We ran DFT (PBEsol) on Zn2SSe [Cm] (-1% biaxial strain in the (100) plane) and found that its longest Zn–neighbour distance in the first coordination sphere is 2.430 Å and its strain perpendicular to the (100) plane is 0.661 %.

When CoPd [Fd-3m] is calculated with MEAM (force field), the atomic volume is 13 A^3/atom.

When MnP-type NiSi (+1.6% biaxial strain in the (001) plane, other dimensions held) is calculated with DFT (PBEsol), the average nearest-neighbour interatomic distance is 2.283 Å, the shortest Si nearest-neighbour distance is 2.283 Å and the longest Si–neighbour distance in the first coordination sphere is 2.713 Å.

When GaB5N4P2 [#38] (at 1.5 GPa) is calculated with GFN1-xTB (tight binding), the computed bandgap energy is 0.2 eV.

When PbHg2ZnTe4 [#25] (-0.5% biaxial strain in the (001) plane) is calculated with DFT (PBEsol), the longest Hg–neighbour distance in the first coordination sphere is 2.927 Å and the strain perpendicular to the (001) plane is 0.804 %.

When MoB4 [Immm] is calculated with r2SCAN+rVV10, the near-Fermi-level density of states (DOS, window half-width ≈ 0.4 eV) is 0.087 states/eV per atom.

When a two-dimensional (2D) nanosheet of ordered WSe1.5Te0.5 (+2.25% uniaxial strain in its plane, at right angles to a shortest lattice vector, other dimensions held) is calculated with PBE0@PBE (remark: doubtful), the conduction band minimum below the vacuum level is 3.4 eV.

When Mg2TiGeO6 [R3] (-3% biaxial strain in the (0001) plane, other dimensions held) is calculated with DFT-LDA, the average nearest-neighbour interatomic distance is 1.854 Å, the shortest Mg nearest-neighbour distance is 1.960 Å and the longest Mg–neighbour distance in the first coordination sphere is 2.093 Å.

When HfNbGe2Si2 [#5] (+1% uniaxial strain along [010], other dimensions held) is calculated with DFT (PBE), the average nearest-neighbour interatomic distance is 2.645 Å, the shortest Hf nearest-neighbour distance is 2.684 Å and the longest Hf–neighbour distance in the first coordination sphere is 3.373 Å.

When ordered Sn0.5Ge0.5 [#51] (+0.8% uniaxial strain along [100]) is calculated with LAK, the strain energy per atom is 0.490 meV atom⁻¹ and the uniaxial normal stress (compression negative) is 0.623 GPa.

We ran PBE+D3(BJ) on In2NP [#115] (on the lattice of In2NAs) (remark: without LO-TO splitting) and found that its highest Γ-point phonon frequency is 405 cm⁻¹.

When Co2Cu [#164] is calculated with PET-OMat-S (machine-learned potential) (remark: without LO-TO splitting), the highest Γ-point phonon frequency is 284 cm⁻¹.

We ran PBE+D3(BJ) on WMoS3Se [#156] and found that its cell parameter a is 3.182 Å, its lattice parameter c is 12.25 Å, its theoretical density is 7.035 g cm⁻³ and its average nearest-neighbour interatomic distance is 2.426 Å.

When AuAlTe2 [R-3m] is calculated with DFT-LDA, the near-Fermi-level density of states (DOS, window half-width ≈ 0.2 eV) is 0.466 states/eV per atom and the mean carrier speed at the Fermi energy is 7.205 10⁵ m/s.

We ran DFT (PBEsol) on a two-dimensional (2D) nanosheet of VSn2PtS8 and found that its WF is 6.2 eV.

When TiTa [#65] (+1.2% uniaxial strain along [100]) is calculated with EAM (force field) (remark: without LO-TO splitting), the highest Γ-point phonon frequency is 241 cm⁻¹.

When ordered HgS0.2Te0.8 [#160] is calculated with SevenNet-l3i5 (machine-learned potential), the second-order elastic constant C44 is 10.17 GPa, the Poisson's ratio (Voigt–Reuss–Hill average) is 0.347, the longitudinal acoustic velocity (polycrystalline average) is 2.615 km s⁻¹, the aggregate shear-wave velocity VS is 1.265 km s⁻¹ and the θD^el is 129.5 K.

When ZnCdSSe [#160] is calculated with PET-MAD-S 1.6+D3(BJ) (machine-learned potential), the ΔEf is -0.9 eV per atom.

We ran GFN1-xTB (tight binding) on WMo3S4Se4 [P3m1] (+2% biaxial strain in the (0001) plane, other dimensions held) (remark: doubtful: it relaxed to a cell whose proportions differ from the given one's by over 8%) and found that its me* is 0.87 m0.

We ran WC on CoNi3B2 [Fmm2] (+2% uniaxial strain along [001], other dimensions held) and found that its net magnetization is 0.1 μB/atom.

When Si3As4 [#159] (-3.6% biaxial strain in the (0001) plane) is calculated with PET-MAD-S 1.6+D3(BJ) (machine-learned potential), the atomic volume is 22 A^3/atom.

When La2TiAlSe6 [#123] is calculated with DFT (PBEsol), the atomic volume is 23 A^3/atom.

When ordered ZnTe0.75Se0.25 [#215] is calculated with DFT-LDA (remark: doubtful), the static relative permittivity is 11.

We ran TPSS on PdAu [#166] (+3.6% biaxial strain in the (10-10) plane, other dimensions held) and found that its mean carrier speed at the Fermi energy is 5.071 10⁵ m/s.

We ran PET-MAD-S 1.6+D3(BJ) (machine-learned potential) on AsPN2Cl4 [Cm] (+4.5% uniaxial strain along [010]) and found that its atomic volume is 25 A^3/atom.

When TaRuRhAl [#99] is calculated with r2SCAN meta-GGA, the atomic volume is 15 A^3/atom.

We ran DFT (PBE) on ZrWAs2O2 [Cm] (on the lattice of ZrWP2O2) and found that its near-Fermi-level density of states (DOS, window half-width ≈ 0.4 eV) is 0.376 states/eV per atom.

We ran DFT (PBE) on MnCuZnAl [#99] (at 8 GPa) and found that its (V − V0)/V0 is -5.827 %.

We ran DFT-LDA on wurtzite ZnSe (remark: doubtful: it includes the strain energy of another functional's geometry) and found that its E − EZB is 4.83 meV atom⁻¹.

Experiment gives AlN (P63mc) a formation enthalpy of -318 kJ/mol, or -1.648 eV/atom (298.15 K). When AlN [#187] is calculated with RPBE, the ΔEf is -0.6 eV per atom.

When MgCuZn [#74] (+1% uniaxial strain along [100]) is calculated with DFT (PBEsol), the longest Mg–neighbour distance in the first coordination sphere is 3.097 Å and the ⟨ε⊥⟩ is -0.202 %.

We ran r2SCAN meta-GGA on MoSi3C4 [#156] and found that its cell parameter a is 3.098 Å, its lattice parameter c is 10.59 Å, its theoretical density is 4.304 g cm⁻³, its average nearest-neighbour interatomic distance is 1.904 Å, its shortest C nearest-neighbour distance is 1.884 Å and its longest C–neighbour distance in the first coordination sphere is 2.124 Å.